Computed values

Compound & Symmetry & Theory & Unit-cell edge length a [Å] & c [Å] & Density [g/cm3] & ⟨d$_{NN}$⟩ [Å] & Minimum distance between any two atoms [Å] \\
\hline
Sc4AlN5 & I4/m & GGA-PBEsol & 6.938 & 4.422 & 4.319 & 2.154 & 2.128 \\